Simulation summary

Q: What does hybrid DFT (HSE06) give for Ti on Si's site next to interstitial H in 4H-SiC (P63mc)?
A: The binding energy of the complex for (Ti_Si–H_i)^{+1} from Ti_Si^{0} + H_i^{+1} (positive = bound) is 0.91 eV and the binding energy of the complex for (Ti_Si–H_i)^{-1} from Ti_Si^{0} + H_i^{-1} (positive = bound) is 0.78 eV.

Q: What does DFT (r2SCAN) give for a (110)-oriented surface of scandium hafnium nitride ScHf6N8 (Fm-3m) (top layer half a plane of Hf4N4, then ScHf2N4)?
A: The surface energy per unit area is 2.60 J/m2.